## am-InGaZnO$_{4}$ with a surface OH concentration of 6.9 per nm², surface Ga atom (bonded to 3 O, and to N of the adsorbate; 1.2 Å below the adsorbate-free surface's top heavy atom) beside the adsorbed product of the step O-Zr(NEtMe)3* + H2O → O-Zr(NEtMe)2(OH)* + HNEtMe (earlier: Zr(NEtMe)4 binds at O-H and loses NEtMe as HNEtMe), coverage 0.86 per nm²
r²SCAN+rVV10 results
remark: one small patch, and a learned potential made the glass; the surface is metastable, as it has a lower form; the product may have lower forms
min. Ga-O bond distance: 1.82 Å
longest Ga–O bond: 1.87 Å
r(Ga_surf–N_ads): 1.95 Å

## gaseous CoOF2, name: difluorooxocobalt
ωB97M-V//ωB97X-D3(BJ) results
Co 3d character of the orbital vacated on vertical ionization: 82 %
Co 4s character of the orbital vacated on vertical ionization: 9 %
F 2p character of the orbital vacated on vertical ionization: 6 %
RMS radius of the vertically ionized orbital: 0.9 Å

## isolated neutral Ta–Bi atom pair, lowest electronic state found, head-on collision, by centre-of-mass energy
scalar-relativistic PBE0 results
remark: not checked against measurements
classical turning point at 300 eV: 1.036 Å
classical turning point at 1000 eV: 0.786 Å
classical turning point at 3000 eV: 0.592 Å

## amorphous In-Ga-Zn-O (In:Ga:Zn = 3:1:2), O atom (bonded to 3 In and 1 Ga; 2.75 Å from the defect) at an O vacancy holding two H (charge 0; as two H on metals; the missing O was bonded to 2 In, 1 Ga and 1 Zn; nearest metals In at 2.1 Å, In at 2.1 Å, Ga at 2.3 Å, Zn at 2.8 Å and Ga at 3.3 Å)
DFT-r2SCAN results
remark: such values missed their lab check; a learned potential made the glass; includes a lasting rearrangement of the glass
nuclear quadrupole coupling constant C_Q of ¹⁷O: -3.05 MHz
quadrupolar asymmetry parameter η$_{Q}$: 0.32

## alpha-alumina (R$\bar{3}$c, #167), phosphorus atom occupying an oxygen lattice site, net spin 0 μB at charge +5 and 1 μB at charge +4
DFT-r2SCAN results
remark: it has rearranged away from the named sites; an unsure charge correction
ΔQ (+5/+4): 1.57 amu^½ Å
maximum ionic displacement between the +5 and +4 charge states: 0.16 Å

## amorphous Si3N4 with 4.3 NH2 and 4.3 NH per nm², tricarbonyl(trimethylenemethane)ruthenium adsorbed on a full inhibitor layer of CF3COOH (bound by CF3COOH + NH2* → C2O2F3* + NH3; 3.4 per nm²), 1.16 nm² cell
transition-state theory on ωB97M-V//r²SCAN+rVV10 results
remark: not checked against measurements; one patch of a glass that a learned potential made; the slab has a lower form; with estimated vibrations
molecular desorption activation energy from the local Arrhenius slope at 250 °C: 0.48 eV
log10 of the molecular desorption rate constant in s⁻¹ at 150 °C: 11.8
log10 of the molecular desorption rate constant in s⁻¹ at 250 °C: 12.9

## Cl loss from AlCl3* to give AlCl2* and Cl* on the Al-terminated (001) facet of θ-CuAl2 already covered by 21.9 Cu adatoms per nm², slab area 1.46 × 10⁻¹⁴ cm² per cell
harmonic transition-state theory on RPBE//rev-vdW-DF2 results
remark: the surface itself rearranges; the layer rearranges into a lower form than its reference; an adsorbed state may be short-lived; the layer has a lower arrangement that the search missed; the barrier may be too high, as the path starts above the reactants' lowest state; the saddle has no imaginary mode on a rigid slab; counts from the reactant's rearranged layer; the top may be too high, as its layer is in a higher form than the reactant's; the layer is metastable; the saddle is mainly another motion than the bond's breaking; may be too fast, as any rise to the separated fragments isn't counted
log10(k$_{f}$/s⁻¹) at 200 °C: -3.2
log10(k$_{f}$/s⁻¹) at 300 °C: -0.5
log10(k$_{f}$/s⁻¹) at 400 °C: 1.5

## monoclinic HfO2 (P21/c), Sr on Hf's site, net spin 0 μB at charge 0 and 1 μB at charge -1, in a metastable form at charge 0
DFT-HSE06 results
remark: one charge is never the lowest (negative U); such energies were too low in their lab check
vertical photoluminescence energy for electron capture at charge 0: 0.26 eV

## a free-standing (11-20) film of 16 cation layers cut from wurtzite (P63mc) AlN, bare
r²SCAN+rVV10 results
remark: not checked against measurements
average bond length of 3-fold coordinated surface N: 1.81 Å
average q$_{Bader}$ of surface N bound to 3 cations: -2.35 e

## gas-phase dissociative ionization e⁻ + Te(vinyl) → Te⁺ + C2H3 + 2 e⁻
PBE0-D3(BJ)//ωB97X-D3(BJ) results
remark: not checked against measurements
thermochemical threshold at 0 K: 11.69 eV

## TiSi2 (Fddd), Hf on Si's site, with a the shortest axis and c the longest
DFT-r2SCAN results
remark: not checked against measurements
relative formation energy of Hf (most stable site = 0) under extreme Ti-rich conditions, at which a native defect forms at no energy cost: 0.14 eV
relative formation energy of Hf (most stable site = 0) under extreme Si-rich conditions, at which a native defect forms at no energy cost: 5.63 eV
E$_{f}$ − E$_{f}$,min for Hf sites at mid-range chemical potentials: 2.89 eV

## isolated Ir atom on defective free-standing ML 1H-TaS$_{2}$ (one V_S, upper S sublayer)
RPBE on rev-vdW-DF2 geometries results
remark: not checked against measurements; from below, a trap on the path costs more to leave
permeation barrier through the sheet from the upper side, relative to the adsorption site where the atom lands: 2.42 eV
permeation barrier through the sheet from the lower side, relative to the adsorption site where the atom lands: 1.00 eV